{"compound": "CaYRu2In4", "space_group": "No. 38", "method": "DFT (r2SCAN)", "net magnetic moment [μB per atom]": 0.02}